DFT results

compound & symmetry & functional & result \\
\hline
Ag6ZnSn & Amm2 & DFT (r2SCAN) & permittivity at 633 nm (ε1) -22; permittivity at 633 nm (ε2) 13 \\
Sc$_{2}$PaIO$_{8}$ & Cmmm & hybrid DFT (HSE06) & calculated band gap 3.04 eV \\